crystal & space group & case & method & remark & result \\
\hline
clean m-HfO$_2$(001) & - & surface Hf atom (bonded to 5 O and H, and to C of the adsorbate; 0.8 Å below the adsorbate-free surface's top heavy atom) beside intact adsorbed GaEt3, adsorbed at a surface density of 0.95 × 10¹⁴ per cm² & r²SCAN ΔSCF on r²SCAN+rVV10 geometries & its lab check passed, but had no case like this; the surface is metastable, as it has a lower form; less sure for a transition metal in a compound & ΔE$_B$(Hf 4f7/2) relative to the substrate line 0.04 eV; initial-state term of ΔE$_B$(Hf 4f7/2) relative to the substrate line 0.10 eV; Hf 4f7/2 core-level shift from the substrate line (final-state part only) -0.06 eV \\
isolated Zr adatom at a close-packed step edge of Ta(110) & - & - & DFT-PBEsol & the same calculation in r2SCAN+rVV10 missed its lab check on metal adatoms & step-foot adsorption energy, E$_{ads}$ = E(slab+atom) − E(slab) − E(atom) -7.379 eV \\
(101) surface of α-cristobalite SiO$_2$ with 4.9 Q³ silanols/nm² & - & band of the wag of CH2 bonded to C and Si (mixed with the rock of CH3 bonded to C; one mode per cell) at the reacting site after the step O-H* + Si(nPr)Cl3 → O-Si(nPr)Cl2* + HCl, 1.6 nm² supercell & DFT-PBEsol & not checked against measurements; the product may have lower forms & IR intensity per cell with the field normal to the surface 9.1 km/mol \\
GaInSSe$_2$ monolayer of the α-In$_2$Se$_3$ structure type, stacked Se-Ga-S-In-Se upward from the bottom & - & polar AbBaC form in the polar form's cell, polar form meaning the one with the fourfold metal on the bottom side & r²SCAN+rVV10 & not checked against measurements & E − E$_{polar}$ 9.56 meV per 5-atom cell \\
the reaction MoOCl4* → MoOCl3* + Cl* on Mo(321) precovered with 7.2 Cl per nm² & - & 1.11 nm² cell & r²SCAN+rVV10//rev-vdW-DF2 & the same calculation in rev-vdW-DF2 missed its lab check on clean surfaces' barriers; an adsorbed state may be short-lived; it may split as it lands; the saddle has no imaginary mode on a rigid slab; the layer rearranges into a higher form than its reference, and a lower one may exist & activation energy from the adsorbed reactant 0.08 eV \\
cubic Al1 Os1 & No. 221 & free-standing 2.97 nm thick (110) film, at 300 K, for charge transport in the [1$\bar{1}$0] direction in a slab of 14 atomic planes & DFT (r2SCAN) & not checked against measurements & width-normalized ballistic conductance 37.1 G₀/nm; G$_{ballistic}$/A 0.969 ×10¹⁵ S/m²; ballistic conductance per unit area relative to bulk 0.714; (σ/τ)/(σ/τ)_bulk at equal constant τ 0.560 \\
P-doped anatase TiO$_2$ (4 P on Ti sites and 1 Ti vacancy per 16 formula units) & - & lowest-energy configuration found, zero stress, space group P1, axes of the ideal anatase cell with a ≤ b & DFT-PBEsol & not checked against measurements; includes local shifts around the defects & site-averaged Ti polar displacement δ$_a$ 0.021 Å; b component of the average Ti polar displacement 0.094 Å; mean Ti polar displacement ⟨u$_c$⟩ 0.099 Å; ionic dipole moment per unit volume from formal charges 35.8 μC/cm² \\
Si-Si bond oxidation of SiH(OSiH$_3$)(SiH$_3$)-SiH$_3$ (cluster model of silicon's native oxide) by H$_2$O$_2$ with NH$_3$ in aqueous solution & - & 3 extra explicit H2O, preassociated etchant at 1 mol/L, multistep oxidation & LC-ωPBE-D3(BJ)/SMD//B3LYP-D4 & this method missed its lab check & free energy of the pre-reaction complex with respect to the isolated reactants at 25 °C 30.6 kJ mol⁻¹; Gibbs energy of the addition intermediate at 25 °C measured from the isolated reactants 25.0 kJ mol⁻¹; G(TS2) − G(separated reactants) for Si–O bond making, Si–Si and O–O bond breaking and H transfer at 25 °C 68.9 kJ mol⁻¹; ΔG of the product complex vs. separated reactants (25 °C) -495.6 kJ mol⁻¹ \\